bare Ru(0001), surface Ru atom (bonded to H and 9 Ru; level with the adsorbate-free surface's top heavy atom) beside intact adsorbed SiH2(NHtBu)2, coverage 0.63 per nm² by RPBE ΔSCF on r2SCAN+rVV10 geometries (remark: its lab check passed, but had no case like this; at best metastable, as a reacted form is lower) => Ru 3d5/2 BE (vs. E_F, one-point calibration to experiment) 279.66 eV, ΔE_B(Ru 3d5/2) relative to the substrate line -0.33 eV